{"compound": "α-AlF3", "space_group": "R-3c, no. 167", "system": "antimony replacing aluminum", "method": "hybrid DFT (HSE06)", "remark": "the host's gap may be too narrow", "ε(-2/0) − Ev [eV]": 9.09, "Ec − ε(-2/0) [eV]": 1.45}
{"compound": "wurtzite AlN", "space_group": "P6_3mc, no. 186", "system": "silicon replacing nitrogen", "expt.": "AlN (P63mc): defect level below the conduction band 62 meV (for Si, donor), defect level below the conduction band 250 meV (for Si, donor)", "method": "hybrid DFT (HSE06)", "remark": "the host's gap may be too narrow; not checked against measurements", "ε(+1/+2) − Ev [eV]": 1.75, "Ec − ε(+1/+2) [eV]": 3.84, "ε(0/+1) − Ev [eV]": 2.26, "Ec − ε(0/+1) [eV]": 3.34, "ε(-1/0) − Ev [eV]": 2.90, "Ec − ε(-1/0) [eV]": 2.70}
{"compound": "alpha-GeSe", "space_group": "Pnma, no. 62", "system": "zirconium replacing germanium", "method": "hybrid DFT (HSE06)", "remark": "a less sure level; less sure for a partly filled d or f shell", "ε(+1/+2) − Ev [eV]": 0.58, "Ec − ε(+1/+2) [eV]": 0.78, "ε(0/+1) − Ev [eV]": 1.25, "Ec − ε(0/+1) [eV]": 0.12}
{"compound": "monoclinic HfO2", "space_group": "P2_1/c, no. 14", "system": "sodium replacing hafnium, net spin 1 μB at charge -2 and 0 μB at charge -3", "method": "DD-r2SCAN", "remark": "one charge is never the lowest (negative U)", "ε(-3/-2) − Ev [eV]": 1.86, "Ec − ε(-3/-2) [eV]": 4.72}
{"compound": "β-Si3N4", "space_group": "P63/m", "system": "Sb on Si's site", "method": "DD-RSH-CAM", "remark": "a charge may not be stable; an unsure finite-size correction; the carriers may be the host's own; this method missed its lab check", "ε(-5/-3) − Ev [eV]": 6.60, "Ec − ε(-5/-3) [eV]": 0.28}
{"compound": "HfZrO4", "space_group": "P21", "system": "Ge on Hf's site, an ordered alloy", "method": "hybrid DFT (HSE06)", "remark": "the carriers may be the host's own; a charge may not be stable; the host's gap may be too narrow", "ε(0/+2) − Ev [eV]": 0.97, "Ec − ε(0/+2) [eV]": 4.78}
{"compound": "interstitial O in amorphous In-Ga-Zn oxide (In:Ga:Zn = 1:1:4)", "system": "at a site where it rests at charge 0 as a peroxide ion, with O bonded to Zn at 2.02 Å, Zn at 2.06 Å, In at 2.62 Å, and O bonded to Zn at 2.03 Å, Zn at 2.05 Å, Zn at 2.10 Å", "method": "DFT (r2SCAN)", "remark": "a learned potential made the glass; not checked against measurements, and a related check on crystals missed; one site in one model", "ε(-2/0) − Ev [eV]": 0.63}
{"compound": "yttrium aluminum garnet (Al5O12Y3)", "system": "sodium interstitial", "method": "hybrid DFT (HSE06)", "remark": "a lower state may be missing; the carriers may be the host's own; the host's gap may be too narrow; this method missed its lab check", "ε(0/+1) − Ev [eV]": 5.99, "Ec − ε(0/+1) [eV]": 0.31}
{"compound": "wurtzite ZnO", "space_group": "P63mc", "system": "H on O's site", "expt.": "ZnO (P63mc): defect level below the conduction band 53 meV (for H, donor, bond-centered hydrogen), defect level below the conduction band 47 meV (for H, donor, hydrogen bound in oxygen vacancy)", "method": "DD-RSH-CAM + a hydrogenic model with r2SCAN's band mass", "remark": "the host's gap may be too wide; this method missed its lab check", "ε(0/+1) − Ev [eV]": 3.91, "Ec − ε(0/+1) [eV]": 0.03}
{"compound": "P on Mo's site in free-standing monolayer 2H-MoTe2", "method": "dielectric-dependent range-separated hybrid r2SCAN", "remark": "the defect holds the carrier little better than the perfect sheet does; such values missed their lab check", "ε(-2/-1) − Ev [eV]": 2.07, "Ec − ε(-2/-1) [eV]": -0.16, "(-1/-2) transition level referenced to vacuum [eV]": -3.33}
{"compound": "As substituting for S in free-standing monolayer 2H-WS2", "method": "dielectric-dependent range-separated hybrid r2SCAN", "remark": "depends on the cell's size; such values missed their lab check", "ε(0/+1) − Ev [eV]": 0.10, "Ec − ε(0/+1) [eV]": 2.83, "(+1/0) transition level referenced to vacuum [eV]": -6.33}
{"compound": "monoclinic ZrO2", "space_group": "P21/c", "system": "N on O's site, in its lowest form at each charge", "method": "DFT (r2SCAN)", "remark": "its two charges lie on unlike sites or axes; not checked against measurements", "ε(-1/+2) − Ev [eV]": 1.05, "pressure coefficient of ε(+2/-1) − EV [meV/GPa]": 0, "pressure coefficient of the depth of the (+2/-1) charge transition level below the conduction band edge [meV/GPa]": 1}
{"compound": "an extra Zn atom in densified amorphous SiO2", "system": "mean over cells' lowest sites", "method": "DD-PBE0 on r2SCAN geometries", "remark": "not checked against measurements; the glass is a bond-switching model", "ε(0/+2) − Ev [eV]": 5.30}
{"compound": "cubic In2O3", "system": "niobium replacing indium, on the 24d site with 6 O neighbours at a mean 2.19 Å", "method": "r2SCAN with HSE06 band edges + a hydrogenic model with r2SCAN's band mass", "remark": "less sure for a partly filled d or f shell; the host's gap may be too narrow", "ε(+1/+2) − Ev [eV]": 2.50, "Ec − ε(+1/+2) [eV]": 0.10, "ε(0/+1) − Ev [eV]": 2.58, "Ec − ε(0/+1) [eV]": 0.03}
{"compound": "alpha-Al2O3", "space_group": "R-3c", "system": "C on O's site next to interstitial H, in its lowest form at each charge", "method": "DFT (r2SCAN)", "remark": "not checked against measurements", "ε(-1/0) − Ev [eV]": 2.94, "pressure coefficient of ε(0/-1) − EV [meV/GPa]": 10, "pressure coefficient of the depth of the (0/-1) charge transition level below the conduction band edge [meV/GPa]": 40}
{"compound": "interstitial hydrogen within the layer of free-standing single-layer 1T-ZrS2", "method": "r2SCAN+rVV10", "remark": "a shallow level, mostly set by the cell's size; depends on the cell's size; the same atoms are lower as another defect; one charge is never the lowest in HSE06 (negative U); such values missed their lab check", "ε(0/+1) − Ev [eV]": 1.31, "Ec − ε(0/+1) [eV]": 0.23, "(+1/0) transition level referenced to vacuum [eV]": -5.49}